Computed values

hybrid DFT (HSE06) gives NiIrSi (110) [F-43m] (7.7 Å slab) a calculated band gap of 0.00 eV.

rMS-RPBEl gives Ta<sub>Mo</sub><sup>×</sup> in ordered TaW<sub>1.5</sub>Mo<sub>0.5</sub>N<sub>3</sub> [P3m1] (48-atom supercell, referenced to the pure elements) (remark: doubtful: it includes the strain energy of another functional's geometry) a defect formation energy of -1.29 eV.

DFT (r2SCAN) gives Pd<sub>Pt</sub> in PtBa<sub>2</sub>LiO<sub>6</sub> [Fm-3m] (1/4 substitution) (remark: doubtful: two programs disagree under PBEsol) a substitution energy of 1.76 eV.

MACE-MPA-0 (machine-learned potential) gives Si<sub>Ge</sub><sup>×</sup> (site 1 of 3) in ordered Ge<sub>0.75</sub>Si<sub>0.25</sub> [P2<sub>1</sub>/m] (Ge-rich growth conditions, 32-atom supercell, +2% in-plane biaxial strain, (001)-oriented (hexagonal parent {10-10})) a defect formation energy of 0.06 eV.

DFT (r2SCAN) predicts that B8P2As2Bi3Sb [Pm] has an energy of formation of 0.37 eV/atom.

HSE06+D3 gives a two-dimensional structure of ordered SnSe<sub>1.5</sub>Te<sub>0.5</sub> [Pm] (1 ML) (remark: doubtful) an ionization energy of 5.98 eV.

hybrid DFT (HSE06) gives a neutral Zr vacancy (site 2 of 4) in Zr4Mo4CN7 [Pm] (32-atom cell, from the pure elements) (remark: doubtful: it includes the strain energy of another functional's geometry) a defect formation energy of 2.93 eV.

HISS gives NiPt<sub>2</sub>Ru<sub>3</sub> (11-20) [P3m1] (8.1 Å slab) a work function of 4.85 eV.

hybrid DFT (HSE06) gives Cu<sub>2</sub>Pd<sub>5</sub>Hf (100) [I4/mmm] (6.0 Å slab) a density of states within about 0.2 eV of the Fermi level of 0.263 states/eV per atom.

r²SCAN+D3(BJ)-ATM predicts that ordered Cd<sub>0.6</sub>Hg<sub>0.2</sub>Zn<sub>0.2</sub>S (11-20) [R3m] (8.1 Å slab) has an electron affinity of 4.29 eV.

DFT (LDA) predicts that ordered Hf<sub>0.5</sub>Zr<sub>0.25</sub>Ti<sub>0.25</sub>Se<sub>2</sub> [C2/m] (remark: doubtful: it includes the strain energy of another functional's geometry) has an energy of formation of -1.25 eV/atom.

DFT (PBEsol) gives SnNiCuAg [Ama2] (remark: without LO-TO splitting) a top optical phonon of 222 cm-1.

HSE06+D3 gives a sheet of ZrSnS3Se [Cm] (1 layer) a calculated band gap of 0.93 eV.

r²SCAN+D3(BJ)-ATM predicts that a sheet of ZrI2 has a calculated widest gap near the Fermi level of 0.534 eV and a calculated gap between filled and empty levels of 0.534 eV.

DFT (r2SCAN) predicts that Sn<sub>2</sub>Al<sub>3</sub>PtCa<sub>3</sub> (10-10) [P-62m] (18.8 Å slab) has a surface energy of 0.93 J/m2.

DFT (LDA) predicts that Cd<sub>Al</sub> in Al<sub>2</sub>Pt<sub>7</sub>CaSr<sub>2</sub> [R-3m] (dopant: Cd, 25%) has a density of states within about 0.4 eV of the Fermi level of 0.446 states/eV per atom.